First-principles data

crystal, symmetry, case, theory, remark, result
Ni2CuAl2, No. 156, -, PET-OMat-S (machine-learned potential), -, elastic constant C44 40.31 GPa; Poisson's ratio (Hill average) 0.331; longitudinal speed of sound in a polycrystal 5.883 km/s; transverse speed of sound in a polycrystal 2.960 km/s; elastic Debye temperature 416.5 K
SnGe2C, No. 160, -, hybrid DFT (HSE06), -, elastic Debye temperature 411.5 K
Cs4Sn3PbSb4, No. 156, "(10-10) biaxial strain, ε = -2.4%", r2SCANh, "doubtful: the step to a band edge, which was taken from another method's bands, may not hold here", calculated band gap 0.54 eV
ZrAgIn2, No. 123, -, DFT-PBEsol, -, lowest optical phonon at the zone centre (negative if imaginary) 89.13 cm⁻¹; resistivity from phonons at 300 K (in the basal plane) 16.80 μΩ cm; resistivity from phonons at 300 K (along c) 11.51 μΩ cm; electron-phonon coupling constant λ 0.216; electrons' mean free path at 300 K 13.04 nm
CaTl2SnSe4, I-42m, -, DFT (r2SCAN), -, mean electron mass 0.59 electron masses
IrAgCu2, No. 10, -, DFT (r2SCAN), -, volume 13.7 Å³ per atom
CaSnC4N4S4, No. 5, -, DFT-PBEsol, -, energy of formation -0.12 eV per atom
Pt2CuAl, No. 47, -, PET-OMAD-S (machine-learned potential), -, bulk modulus 202 GPa
AuAlS2, No. 49, -, MACE-MPA-0+D3(BJ) (machine-learned potential), -, shear modulus (Hill average) 19.41 GPa; Young's modulus (Hill average) 49.65 GPa; energy relative to the R-3m structure 65.13 meV/atom; Poisson's ratio (Hill average) 0.279
NaIrS2, No. 156, -, DFT (r2SCAN), -, calculated smallest direct gap 1.468 eV
K3NaO2, No. 115, -, HSE06+BSE, -, binding energy of the lowest direct exciton 0.712 eV
Al4PAs3, No. 25, -, rSCAN, -, mean electron mass 0.31 electron masses
Li2SrPbSb2, No. 164, -, hybrid DFT (HSE06), -, onset of strong absorption (10 per μm) 1.387 eV; reflectance at 589 nm 55.28 %; refractive index at 589 nm 5.065; extinction coefficient at 589 nm 2.920; refractive index at 193 nm 1.174; extinction coefficient at 193 nm 2.045
SrHfO3, No. 63, "biaxially strained by +2% in the (001) plane, cell otherwise fixed", DFT-PBEsol, -, "energy relative to the unstrained cell 12.43 meV/atom; mean in-plane stress, positive in tension 7.100 GPa"
K3HCl2, P-3m1, +1.5% uniaxial strain along [11-20], DFT (r2SCAN), without LO-TO splitting, top optical phonon 626 cm⁻¹
SrPdO3, P6322, -, DFT (LDA), doubtful, mean electron mass 2.10 electron masses